DFT results

We ran GGA-PBEsol on the (001) surface of cubic calcium hexafluorotitanate (space group Fm-3m, #225) (16.5 Å thick) and found that its electron affinity is 4.70 eV.